a-InGaZnO4 cooled at a rate of 270 × 10¹² K/s, Ga atom (neighbours O at 1.81, 1.82, 1.82 and 1.92 Å; nearest metal Zn at 2.89 Å; 2.36 Å from the defect) at interstitial H (charge +1; as a hydroxyl; nearest metals Ga at 2.4 Å, Zn at 2.6 Å, Ga at 2.6 Å, In at 2.7 Å and In at 2.7 Å) / LAK ΔSCF on r²SCAN geometries (remark: not checked against measurements; a learned potential made the glass; without the cell's charged background, about 0.2 eV higher per unit of positive charge) / Ga 2p binding energy relative to the average for gallium in the defect-free film 0.21 eV
am-Ga2O3, Ga atom (neighbours O at 1.86, 1.88, 2.04 and 2.16 Å; H at 1.64 Å; nearest metal Ga at 3.08 Å; 1.64 Å from the defect) at an O vacancy holding two H (charge +2; as one H on metal and a hydroxyl; the missing O was bonded to 3 Ga; nearest metals Ga at 1.8 Å, Ga at 1.8 Å, Ga at 2.6 Å, Ga at 3.1 Å and Ga at 3.5 Å) / LAK ΔSCF on r²SCAN geometries (remark: not checked against measurements; a learned potential made the glass; without the cell's charged background, about 0.2 eV higher per unit of positive charge) / Ga 2p binding energy relative to the average for gallium in the defect-free film 0.65 eV